Task: estimate the DFT-HSE06 result for H_O (3-fold site) in LaAlGeO5 [C2/c] (1 out of 20).
Answer: calculated widest gap near the Fermi level 5.257 eV and calculated gap between filled and empty levels 0.000 eV